Computed values

According to DFT-r2SCAN, a (110)-oriented film of Au2CuTa (with a thickness of about 8 Å) has a density of states within about 0.2 eV of the Fermi energy of 0.659 states/eV per atom.
At the Stillinger-Weber (force field) level, CdHgSSe (#31) shows a bulk modulus of 59 GPa.
According to DFT (LDA), CNZr6 (#163) has a density of states within about 0.4 eV of the Fermi energy of 0.911 states/eV per atom.
According to DFT (LDA), a neutral Cd vacancy (site 3 of 7) in Cd7HgS4Se4 (P1) (32-atom cell, from the pure elements) (remark: doubtful: it includes the strain energy of another functional's geometry) has an energy of formation of 3.82 eV.